Computed values

Calculations on the neutral V_Ba defect (site 2 of 2) in Ba3Hf2ZrO9 (P-3m1) (45-atom supercell, referenced to the pure elements) with HSE06 (remark: doubtful: it includes the strain energy of another functional's geometry) yield a formation enthalpy of 10.41 eV. With HISS, we obtain for the Cd2SnSiP4 (1 0 0) surface (I-4) (slab thickness = 5.8 Å) a theoretical smallest direct gap of 1.742 eV.